Q: What does r2SCAN+D3(BJ) give for S_{As} (site 2 of 2) in In₄P₂AsSb [Cm, monoclinic] (1/4 substitution)?
A: The substitution energy is -0.05 eV.

Q: What does GGA-PBEsol give for U2MoWB8 [Amm2] (remark: doubtful)?
A: The spin polarisation near the Fermi level is 9.80 % and the largest spin moment on one atom is 0.399 μB.

Q: What does DFT-LDA give for CaIr₂RhAl₄ [R3̄m, rhombohedral]?
A: The density of states within about 0.2 eV of the Fermi level is 0.244 states/eV per atom.

Q: What does r²SCAN give for Co_{Mn} (site 1 of 2) in WMn₂ [P6₃/mmc, hexagonal] (4.17% Co substitution)?
A: The density of states within about 0.4 eV of the Fermi level is 1.147 states/eV per atom.

Task: estimate the r2SCAN+D3(BJ)-ATM result for Oᵢ⁰ in Ti₅O [C2/c, monoclinic] (Ti-rich limit, 36-atom supercell) (remark: doubtful: it includes the strain energy of another functional's geometry).
Answer: formation energy 0.29 eV

Task: estimate the r²SCAN result for β-USi₂.
Answer: density of states within about 0.2 eV of the Fermi level 1.282 states/eV per atom, mean Fermi velocity 2.498 10⁵ m/s, spin polarisation near the Fermi level 45.55 % and largest spin moment on one atom 1.964 μB

Task: estimate the HSE result for La₂Rh₄ZnGa₃ [P4̄m2, tetragonal].
Answer: density of states within about 0.4 eV of the Fermi level 0.383 states/eV per atom

Task: estimate the MACE-MPA-0 (machine-learned potential) result for HfTaCrN₃ [C2/m, monoclinic].
Answer: bulk modulus 209 GPa

Q: What does HSE give for YbAl₂Si₂ (112̄0) [P3̄m1, trigonal] (thickness t = 4.1 Å) (remark: doubtful: it includes the strain energy of another functional's geometry)?
A: The surface energy is 1.01 J/m2.

Q: What does HSE03 give for Ag_{Cd} in a sheet of CdI₂ (1/12 substitution)?
A: The ionization energy is 6.49 eV.

Task: estimate the PBEsol+D3(BJ) result for a neutral O vacancy (next to 1 Cu and 2 Si) in CuGaSi2O6 [R3] (40-atom cell, from the pure elements) (remark: doubtful: it includes the strain energy of another functional's geometry).
Answer: formation energy 4.43 eV

Task: estimate the GAM result for V_{Ga}⁰ (4-fold site) in YZn₂Ga₂ [P4/nmm, tetragonal] (30-atom host supercell).
Answer: density of states within about 0.4 eV of the Fermi level 0.338 states/eV per atom